First-principles data

[r²SCAN+D3(BJ)] PtHfSSe3 [P3m1], (0001)-plane biaxial strain: +4.5%, cell clamped out of plane: lowest zone-center optical phonon frequency (negative if imaginary) = 18.01 cm⁻¹
[r2SCAN meta-GGA] BiCaBaAsO6 [R3]: atomic volume = 13.8 Å3/atom
[DFT-LDA] HfSeS [P2/m] (remark: doubtful: it includes the strain energy of another functional's geometry): enthalpy of mixing ΔH_mix from the P-3m1 end members HfS2 and HfSe2 = 2.687 meV atom⁻¹
[DFT (PBEsol)] FeTi2B6 [R-3m]: atomic volume = 8.1 Å3/atom
[HSEsol] Zn4Au4Y2CaSr [C2/m]: atomic volume = 21.9 Å3/atom
[HSEsol+SOC] ordered W0.625Mo0.375 [P4/mmm]: calculated energy gap = 0.00 eV
[DFT (PBEsol)] Sn2Ge7Si3 [P3m1]: compression modulus = 65 GPa
[DFT (PBEsol)] Al3Sr2 [Fdd2]: electronic density of states near the Fermi level (within about 0.2 eV) = 0.599 states/eV per atom, polycrystalline shear modulus in the Voigt-Reuss-Hill approximation = 23.19 GPa, modulus of elasticity (Hill average) = 58.27 GPa, Poisson's ratio ν_H in the Hill approximation = 0.256, longitudinal wave velocity of the polycrystalline aggregate = 4.743 km s⁻¹, transverse sound velocity v_t of the polycrystalline aggregate = 2.715 km s⁻¹